First-principles data

- surface reaction TiBr2(ads) + H(ads) → TiBr(ads) + HBr(ads) on γ-TiAl(110), Al-terminated: rev-vdW-DF2 Ti-Br distance in the transition state (breaking bond) 4.23 Å, Br-H distance in the transition state (forming bond) 1.62 Å, magnitude of the transition state's imaginary frequency (rigid slab) 126 cm-1, net Bader charge on the adsorbate in the transition state -0.28 e, zero-point correction to the forward barrier -0.09 eV
- bare Pt(111), surface Pt atom (bonded to H and 9 Pt; level with the adsorbate-free surface's top heavy atom; one of 3 alike) beside the adsorbed product of the step RuCp2 → C10H9Ru* + H* (RuCp2 dissociates at a C-H bond of a ring), coverage 0.94 per nm²: r²SCAN on r²SCAN+rVV10 geometries (remark: the program warned about the relaxation's electronic state; the product may have lower forms) Bader charge of Pt (ground state) -0.05 e, Bader charge of Pt (with the core hole, counting its charge) 0.02 e
- beta-Si3N4 [P6_3/m], oxygen–aluminum complex (O_i–Al_Si), charge -1, atom: O with 1 N at 1.51 Å and 1 Al at 1.88 Å, part of the defect: PBEsol ΔSCF on r²SCAN geometries (remark: such values missed their lab check) core-level O 1s binding-energy shift (relative to O on N's site at charge +1) -3.56 eV
- Si-doped tetragonal HfO2 (P42/nmc) with 6.25% of the cation sites substituted, lattice-matched to the polar phase's (111) plane under -3% biaxial strain, own minimum-energy orientation, cation disorder from a single Hf30Si2O64 SQS: PBEsol (remark: not checked against measurements; the tetragonal cell is distorted, and is tetragonal only on average) calculated band gap (counting any defect levels) 4.46 eV
- reaction Al(acac)(CH3)* → Al(CH3)* + acac* on Mo(110), acac: acetylacetonate: r²SCAN+rVV10//rev-vdW-DF2 (remark: the same calculation in rev-vdW-DF2 missed its lab check; DFT didn't follow the whole path) activation barrier from the adsorbed reactant 0.82 eV
- Si, chromium–boron complex (Cr_i–B_Si), charge 0, spin 5/2, about C3v symmetry, nucleus: Si with 1 B at 2.16 Å, 3 Si at 2.37 to 2.46 Å and 1 Cr at 2.59 Å, 2.59 Å from the atom with the most spin, mean of 3 alike: DD-PBE0 on HSE06 geometries net spin on the atom (in its Voronoi cell) 0.074 electrons
- dissociation of CNH* into CN* and H* on Si-terminated hexagonal MoSi2(10-11): harmonic transition-state theory on RPBE//rev-vdW-DF2 (remark: the surface itself rearranges) log10 of the backward rate constant in s⁻¹ (300 °C, per site at unit coverages) 0.7
- C2H4/W(110): detailed balance with unit sticking on rev-vdW-DF2 (remark: this method missed its lab check on binding energies) log10 of the desorption rate constant in s⁻¹ (200 °C) -3.1, log10 of the desorption rate constant in s⁻¹ (300 °C) 0.4, log10 of the desorption rate constant in s⁻¹ (400 °C) 2.8
- non-crystalline In–Ga–Zn oxide with [In]:[Ga]:[Zn] = 2:2:1, Ga atom (bonded to 4 O; 2.96 Å from the defect) at interstitial H (charge +1; as a hydroxyl; nearest metals Ga at 2.5 Å, In at 2.7 Å, Ga at 2.8 Å, Zn at 2.8 Å and In at 2.9 Å): r2SCAN (remark: not checked against measurements; a learned potential made the glass; without the cell's charged background, about 0.2 eV higher per unit of positive charge; with the core hole its sign may differ) initial-state Ga 1s binding-energy shift (relative to its element's mean in the defect-free film) -0.16 eV, initial-state Ga 1s binding-energy shift (relative to the same atom without the defect) 0.19 eV
- GaAs [F-43m], Zn on Ga's site at the Ga core of the 90° Shockley partial, Burgers vector 1/6⟨112⟩, line along ⟨110⟩, glide plane (111), core structure: glide set, with the double-period reconstruction, one defect per 16.0 Å of line: HSE06 on r²SCAN geometries (remark: not checked against measurements) most stable charge state (at the core, Fermi level at mid-gap) 1 e, most stable charge state (in the bulk, Fermi level at mid-gap) -1 e
- perovskite SrTiO3 with 1 Sc for Ti and 1 Nb for Ti in 8 formula units, lowest arrangement found, stress-free, space group P1: r²SCAN+rVV10 (remark: not checked against measurements; functionals give different space groups) share of O in the valence band edge 0.97, share of Ti in the conduction band edge 0.74, share of Nb in the conduction band edge 0.19, share of O in the conduction band edge 0.05
- electron-impact ion-pair formation of Sb⁺ and F⁻ from gas-phase SbF: ωB97M-V//ωB97X-D3(BJ) (remark: not checked against measurements; an atom's spin-orbit lowering may be too small) thermochemical threshold energy at 0 K 9.42 eV
- MFM capacitor at V = 0 (film: Pca21 Hf0.5Zr0.5O2 (001), both electrodes: Pt (111)), 8 cation planes thick, ordered alloy, fcc Pt strained to fit the film, abrupt single-domain model, polarization counted from cubic fluorite, polarized from bottom to top, with one O moved from the film's outermost layer into the electrode at the bottom interface, one per 53 Å², neutral cell: r²SCAN+rVV10 (remark: not checked against measurements; the electrode is strained by up to 5.7%; an electrode reconstructed) distance from the emptied site to the nearest Zr (after relaxation) 2.17 Å, distance from the emptied site to the nearest Pt (after relaxation) 1.60 Å, distance from the emptied site to the nearest O (after relaxation) 2.24 Å, distance from the emptied site to the nearest Hf (after relaxation) 2.12 Å, distance from the moved O to the nearest Pt (after relaxation) 1.96 Å
- clean α-MoO3(010) surface, ligand transfer O* + PCl3 → O-PCl2* + Cl*, which hands Cl to a top Mo atom (originally bonded to 6 O), 1.29 nm² supercell: r²SCAN+rVV10 (remark: not checked against measurements; an electron probably moves on adsorption; the adsorbed molecule has all but reacted; the slab may be too thin; the surface has already gained unpaired spins) adsorption energy before reaction (negative if bound) -1.30 eV
- cubic Ag [Fm-3m], freestanding (111) thin film (t = 4.03 nm), 17 atomic layers thick, [10-1] transport at 300 K, states projected onto atom-centered spheres: r2SCAN share of the ballistic conductance (layer 1 from the top) 5.8 %, share of the ballistic conductance (layer 2 from the top) 5.8 %, share of the ballistic conductance (layer 3 from the top) 5.9 %, share of the ballistic conductance (layer 4 from the top) 5.9 %, share of the ballistic conductance (layer 5 from the top) 5.9 %, share of the ballistic conductance (layer 6 from the top) 5.9 %
- an O vacancy near the interface of amorphous Al2O3 on β-Ga2O3(-201), 3.1 Å into the amorphous Al2O3 from interface 1, total charge +1, reaction: H in the O vacancy → the vacancy + H on a nearby anion: HSE06 + transition-state theory with a kT/h prefactor (remark: one path at one site in one model; the reactants have a lower arrangement; not checked against measurements) log10 of the zero-point-corrected forward rate per second (at 125 °C) -23.7, log10 of the zero-point-corrected forward rate per second (at 400 °C) -8.5
- amorphous SiO2 surface bearing 4.1 OH groups per nm², reaction [C2H3O2]* + MoO2Br2 → Br* + [C2H3O2]MoO2Br at a full inhibitor layer of acetic acid (bound by AcOH + OH* → C2H3O2* + H2O; 3.4 per nm²), surface cell area 1.45 nm²: r²SCAN+rVV10 (remark: an unconfirmed saddle; one patch of a glass that a learned potential made; the slab has a lower form) Bader charge of the reacting Si atom at the transition state 3.30 e, Bader charge of the reacting O atom at the transition state -1.32 e, Bader charge of the reacting Mo atom at the transition state 2.46 e, Bader charge of the reacting Br atom at the transition state -0.54 e
- MoP [P-6m2], free-standing 1.21 nm diameter [2-1-10] nanowire, 26 atoms per repeat, as Mo13P13, 300 K, current along the wire: PBEsol on rescaled r²SCAN geometries (remark: not checked against measurements; functionals differ widely on its moments; the k-mesh may miscount a channel) ballistic conductance 7.86 G₀, ballistic conductance per cross-sectional area 0.533 ×10¹⁵ S/m², ratio to the bulk's ballistic conductance per area 0.849, ratio to the bulk's conductivity (at the same constant relaxation time) 0.271, share of the ballistic conductance in the majority spin channel 46 %
- the reaction CCN* → C2* + N* on Ir(211): r²SCAN+rVV10//rev-vdW-DF2 (remark: the same calculation in rev-vdW-DF2 missed its lab check) activation barrier from the adsorbed reactant 1.52 eV
- polar orthorhombic (Pca21) Hf0.5Zr0.5O2 with La on 6.25% of the cation sites and compensating vacancies on 1.56% of the O sites, (001) film at -1% biaxial strain, one quasi-random Hf15Zr15La2O63 cell, lowest unconstrained path found for polarization reversal in 32 formula units: HSE06 on r²SCAN+rVV10 geometries calculated band gap (at the transition state) 5.24 eV
- the Σ7 (41-50)[0001] symmetric tilt grain boundary in hcp Hf: r2SCAN (remark: a lower structure may exist; may depend on the cell's size; the boundary is a wide layer) shortest Hf-Hf distance 2.87 Å
- the gas-phase reaction TiCl4(C2H4) → TiCl4 + C2H4: r²SCAN-D4//PBE0-D3(BJ) (remark: not checked against measurements; a ligand is only loosely held) bond dissociation enthalpy at 298 K 5.3 kJ/mol
- amorphous InGaZnO4 of low density (5.24 g/cm³), Zn atom (bonded to 5 O; 3.95 Å from the defect) at an O vacancy holding one H (charge -1; as H on metal; the missing O was bonded to 2 In, 1 Ga and 1 Zn; nearest metals Zn at 1.8 Å, Ga at 1.9 Å, In at 2.0 Å, In at 2.6 Å and In at 3.8 Å): r2SCAN (remark: such values missed their lab check; a learned potential made the glass; it may ionize in a larger cell; metals trap two of the electrons, and in HSE06 such forms are almost never as stable as charge +1) quadrupole coupling C_Q of ⁶⁷Zn 8.8 MHz, field-gradient asymmetry η 0.38
- Si28B24N54C8H10 model of amorphous SiBCN with 8 at.% hydrogen, one NH3 molecule, TS geometry at one supercell's bottleneck, centred 1.35 Å from the nearest atom of the empty host, with a closest N–H contact of 1.63 Å: r²SCAN+rVV10 (remark: the glass is a bond-switching model; for the intact gas, which may also react with the glass; the gas only turns or shifts at the saddle; the barrier is only a lower bound for its path; a lower path may be missing) harmonic wavenumber of the guest with the glass held still (highest mode) 3590 cm-1, harmonic wavenumber of the guest with the glass held still (2nd highest mode) 3550 cm-1, harmonic wavenumber of the guest with the glass held still (3rd highest mode) 3380 cm-1, harmonic wavenumber of the guest with the glass held still (4th highest mode) 1640 cm-1, harmonic wavenumber of the guest with the glass held still (5th highest mode) 1600 cm-1, harmonic wavenumber of the guest with the glass held still (6th highest mode) 1030 cm-1
- reaction Ru(PhEt)(chd)* → Ru(cyclo[C(CHCH3)CHCHCHCHCH])(chd)* + H* on Ru(10-11), PhEt: ethylbenzene, chd: 1,3-cyclohexadiene: rev-vdW-DF2 C-H distance in the transition state (breaking bond) 1.45 Å, magnitude of the transition state's imaginary frequency (rigid slab) 726 cm-1, net Bader charge on the adsorbate in the transition state -0.35 e, zero-point correction to the forward barrier -0.18 eV
- Si0.5Ge0.5(100)-(2×1), with one H on each dimer atom, Cl atom (bonded to Hf; one of 4 alike) of intact adsorbed HfCl4, coverage 0.82 per nm²: r²SCAN ΔSCF on r²SCAN+rVV10 geometries (remark: not checked against measurements; one random arrangement of the alloy) core-level Cl 2p3/2 binding-energy shift (relative to Cl bonded to Hf in gaseous HfCl4) -1.83 eV, initial-state part of the Cl 2p3/2 shift (relative to Cl bonded to Hf in gaseous HfCl4) -0.49 eV, final-state (screening) part of the Cl 2p3/2 shift (relative to Cl bonded to Hf in gaseous HfCl4) -1.34 eV
- Pca2_1 HfO2:Si with 3.12% Si on the cation sublattice and 1.56% uncompensated O vacancies on the O sublattice, 0 GPa, one Hf31SiO63 quasirandom supercell, lowest of the unconstrained ferroelectric switching paths found, 32 formula units: r2SCAN (remark: not checked against measurements; the saddle is unconfirmed; a path that begins at a vacancy wasn't tried) switching barrier 62.2 meV per formula unit
- gas-phase dissociative ionization e⁻ + AcOEt → CH3CH2OCO + CH3⁺ + 2 e⁻, parent molecule: ethyl acetate: B2GP-PLYP-D3(BJ)//ωB97X-D3(BJ) (remark: this method's mean absolute error is over its lab check's limit) thermochemical threshold energy at 0 K 13.66 eV
- anatase TiO2, titanium–oxygen divacancy (Vac_Ti–Vac_O), charge -1, spin 1/2, about Cs symmetry, nucleus: Ti with 6 O at 1.80 to 2.18 Å, 1.98 Å from the atom with the most spin, mean of 2 alike: PBEsol on HSE06 geometries (remark: this charge is never the stable one) isotropic ⁴⁷Ti hyperfine coupling a 3.44 MHz, axial ⁴⁷Ti hyperfine coupling b (A∥ = a + 2b) -0.12 MHz, quadrupole coupling eQVzz/h of ⁴⁷Ti -16.3 MHz, net spin on the atom (in its Voronoi cell) -0.028 electrons
- one Au atom on free-standing monolayer 1H-MoSe2 with a vacancy of one Mo and three of its Se neighbours (cut from the upper face): RPBE on r²SCAN+rVV10 geometries (remark: the same calculation in r2SCAN+rVV10 missed its lab check) binding energy (at its deepest site, against the free atom, positive if bound) 2.42 eV, energy relative to the free atom (at the transition state for passing through) -1.90 eV, energy relative to an adatom on the pristine sheet (at its deepest site) -2.10 eV, energy relative to an adatom on the pristine sheet (at the transition state for passing through) -1.57 eV
- CuAl2 [I4/mcm], He trapped at a vacancy of Al, He next to 9 Al and 4 Cu: r2SCAN vibrational energy ħω of He in the fixed host (lowest of three modes) 36 meV, vibrational energy ħω of He in the fixed host (middle of three modes) 48 meV, vibrational energy ħω of He in the fixed host (highest of three modes) 52 meV
- hydroxylated m-HfO2(-111) with 2.3 terminal OH, 2.3 bridging OH and 2.3 adsorbed H2O per nm², band of the O-H stretch of hydrogen-bonded OH bonded to two Hf (3 modes per cell), 1.3 nm² surface cell: rev-vdW-DF2 mean length of the stretching bonds 0.988 Å